Simulation summary

N2 adsorbed on the Co/Si termination of CoSi2(110) by r2SCAN+rVV10//rev-vdW-DF2 (remark: the same calculation in rev-vdW-DF2 missed its lab check on binding energies) → adsorption Gibbs free energy ΔG_ads(T, p) at T = 200 °C and p = 10 Pa, harmonic approximation 0.41 eV, adsorption Gibbs free energy ΔG_ads(T, p) at T = 300 °C and p = 10 Pa, harmonic approximation 0.63 eV, adsorption Gibbs free energy ΔG_ads(T, p) at T = 400 °C and p = 10 Pa, harmonic approximation 0.85 eV